Calculated properties

Ba2LaNiO5 [Ima2, No. 46] | r²SCAN+U | maximum local magnetic moment 1.85 μ_B | μ0M 0.00 T | energetic preference for ferromagnetism over the lowest-lying alternative ordering -3 meV per magnetic atom
NaSiBO4 [I-4, No. 82] | DFT-PBE | formation energy per atom -2.5 eV/atom
NaRhHg3 [Pm-3m, No. 221] | DFT-r2SCAN | calculated band gap 0.0 eV
Cs2ZnSiO4 [Cmc21] | DFT-r2SCAN | volume 18 A^3/atom